DFT results

## strontium pyroniobate (P-1)
r²SCAN results
magnetization M: 0.00 μ_B/atom

## Co-Al compound CoAl6 (Cmcm)
GGA-PBEsol results
magnetization M: 0.00 μ_B/atom

## Ni-Ir compound Ni4Ir (I4/m)
r²SCAN results
magnetization M: 0.76 μ_B/atom

## AsTeSe3 (P21/m)
r²SCAN+rVV10 results
magnetization M: 0.00 μ_B/atom

## Y4SbSe3 (I4/mmm)
r²SCAN results
magnetization M: 0.00 μ_B/atom

## Sr-Mg-Ga compound SrMg3Ga2 (C2/m)
vdW-DF-cx results
magnetization M: 0.00 μ_B/atom

## orthorhombic copper germanide
r²SCAN results
magnetization M: 0.00 μ_B/atom

## lanthanum zinc oxide La2ZnO4 (Cmce)
r²SCAN+rVV10 results
magnetization M: 0.00 μ_B/atom

## NaLaMgWO6 (C2/m)
HSE results
magnetization M: 0.00 μ_B/atom

## La2NI (P63/mmc)
r²SCAN results
magnetization M: 0.00 μ_B/atom

## strontium bismuth nitride Sr9Bi3N2 (P-3m1)
r²SCAN+rVV10 results
magnetization M: 0.00 μ_B/atom

## CaScRh2 (P4/mmm)
r²SCAN results
magnetization M: 0.00 μ_B/atom

## strontium gallate (P21/c)
r²SCAN results
magnetization M: 0.00 μ_B/atom

## rhombohedral aluminum carbide
r²SCAN results
magnetization M: 0.00 μ_B/atom

## inverse spinel zinc orthostannate (Imma)
r²SCANh results
magnetization M: 0.00 μ_B/atom

## Al2SbAs (I-42d)
HSEsol results
magnetization M: 0.00 μ_B/atom